Simulation summary

single Cr adatom at an A step (with a square microfacet) of Ir(111)
functional: transition-state theory on r2SCAN+rVV10
remark: this method missed its lab check on barriers; only a scale, as the barrier is under 3 kT
hop frequency per pathway on the terrace at 400 °C: 1.9e+11 s⁻¹

single Pd adatom at an A step (with a square microfacet) of Ru(0001)
functional: transition-state theory on r2SCAN+rVV10 with PBEsol's prefactor
remark: this method missed its lab check on barriers; the slab's magnetism may be an artefact
hop frequency per pathway on the terrace at 25 °C: 1e+09 s⁻¹
hop frequency per pathway on the terrace at 100 °C: 4.6e+09 s⁻¹
hop frequency per pathway on the terrace at 250 °C: 2.7e+10 s⁻¹
hop frequency per pathway on the terrace at 400 °C: 7e+10 s⁻¹